| formula | space group | case | functional | remark | result |
|---|---|---|---|---|---|
| In$_{2}$B$_{4}$PSb$_{5}$ | #156 | +1.5% biaxial strain in the (0001) plane | rev-vdW-DF2 | doubtful | energy relative to the unstrained cell 4.597 meV/atom |
| Li$_{2}$BeSiTe$_{4}$ | #1 | +1.5% biaxial strain in the (001) plane | GGA-PBEsol | - | energy relative to the unstrained cell 0.907 meV/atom; mean in-plane stress, positive in tension 0.429 GPa |
| CH$_{3}$F$_{2}$NOS | #2 | +1% biaxial strain in the (100) plane | r²SCAN+D4 | - | energy relative to the unstrained cell 0.115 meV/atom; mean in-plane stress, positive in tension 0.142 GPa |
| TlSnSbBr6 | P312 | -3.6% biaxial strain in the (0001) plane | PET-OMAD-S (machine-learned potential) | - | energy relative to the unstrained cell 6.158 meV/atom; mean in-plane stress, positive in tension -0.705 GPa |
| Ti$_{3}$InN | #221 | -2.4% uniaxial strain along [001] | WC | - | energy relative to the unstrained cell 1.376 meV/atom; uniaxial stress, positive in tension -2.332 GPa |
| BiSe2 | C2/m | -0.75% biaxial strain in the (001) plane | PET-MAD-S 1.6+D3(BJ) (machine-learned potential) | - | energy relative to the unstrained cell 0.862 meV/atom; mean in-plane stress, positive in tension -0.678 GPa |
| wolframite-type InTaO$_{4}$ | - | +0.75% shear strain between [100] and [010] | MACE-MPA-0 (machine-learned potential) | - | energy relative to the unstrained cell 0.113 meV/atom; shear stress 0.383 GPa |
| Rb$_{2}$LiCdF$_{6}$ | #225 | -1% biaxial strain in the (001) plane | PET-MAD-S 1.6 (machine-learned potential) | - | energy relative to the unstrained cell 0.599 meV/atom; mean in-plane stress, positive in tension -0.610 GPa |